First-principles data

Q: What does PBE give for chalcopyrite silver aluminum selenide (at 3 GPa)?
A: The lowest zone-center optical phonon frequency (negative if imaginary) is 15.58 1/cm.

Q: What does PBE give for ordered Hf0.5Zr0.5Se2 [I-4m2, No. 119] (at 4.5 GPa)?
A: The lowest zone-center optical phonon frequency (negative if imaginary) is 47.89 1/cm.

Task: estimate the PBEsol result for LiCaN [Pnma, No. 62] (+2% biaxial strain in the (001) plane).
Answer: lowest zone-center optical phonon frequency (negative if imaginary) 138.9 1/cm, relative permittivity εr (electronic contribution, averaged over directions) 5.958 and directionally averaged long-wavelength refractive index 2.441

Task: estimate the PBE result for Zn2SSe [P-4m2] (+0.8% biaxial strain in the (110) plane).
Answer: lowest zone-center optical phonon frequency (negative if imaginary) 78.44 1/cm

Task: estimate the PET-OMAD-S (machine-learned potential) result for ordered GeS0.5Se0.5 [R-3m, No. 166].
Answer: lowest zone-center optical phonon frequency (negative if imaginary) -85.71 1/cm

Q: What does MACE-MPA-0 (machine-learned potential) give for LiNbSO [Pmm2, No. 25]?
A: The lowest zone-center optical phonon frequency (negative if imaginary) is 152.3 1/cm.

Task: estimate the PBEsol result for Li2AgCl3 [Immm, No. 71] (+1.6% biaxial strain in the (100) plane).
Answer: lowest zone-center optical phonon frequency (negative if imaginary) 45.62 1/cm, relative permittivity εr (electronic contribution, averaged over directions) 3.711 and directionally averaged long-wavelength refractive index 1.926

Q: What does GFN1-xTB (tight binding) give for TiNbS4 [Cmmm, No. 65]?
A: The lowest zone-center optical phonon frequency (negative if imaginary) is -27.24 1/cm.